DFT results

With PBE+D3(BJ), we obtain for NiPtO4 in C2/m, no. 12 ((100) plane strained biaxially by -1%) an energy relative to the unstrained cell of 2.997 meV/atom and a mean in-plane stress, positive in tension of -3.962 GPa.